Within PBEsol, V₂MoCr in Fm3̄m is found to have an electronic density of states near the Fermi level (within about 0.4 eV) of 0.964 states/eV per atom. Hf_Y (next to 8 Mg and 6 Y) in SrMg₅Y₄ in P4/mmm (1 in 16) was studied in HSE06, where its electronic density of states near the Fermi level (within about 0.4 eV) equals 0.774 states/eV per atom. Within OFR2, ZrPtPd₂ in P4/mmm (remark: doubtful: the average over energy may be far from the value at the Fermi level itself, and can even change the other way) is found to have an electronic density of states near the Fermi level (within about 0.4 eV) of 0.485 states/eV per atom. C_N (site 2 of 2) in Ti₄N₃ in I4/mmm (16.7% C) was studied in optB86b-vdW, where its electronic density of states near the Fermi level (within about 0.4 eV) equals 0.572 states/eV per atom.